[a mean-field microkinetic model on r²SCAN+rVV10//rev-vdW-DF2 (worse than guessing on published processes)] thermal ALD of Rh on Rh(111) from Rh(acac)(cod), then CH3CH(CH3)OH, doses: 10 Pa for 2 s then 100 Pa for 10 s, with 5 s purges, acac: acetylacetonate, cod: 1,5-cyclooctadiene (remark: this model missed its lab check; the model has no sink for the precursor's carbon, so any that stays limits growth; the slab's lower magnetic state isn't used; no growth of Rh, with solid C favoured; that may be false, as this functional puts deposition too far uphill): net GPC (Rh, 100 °C) = 0.00 atoms/nm², net GPC (Rh, 200 °C) = 0.00 atoms/nm², net GPC (Rh, 300 °C) = 0.00 atoms/nm², net GPC (Rh, 400 °C) = 0.00 atoms/nm²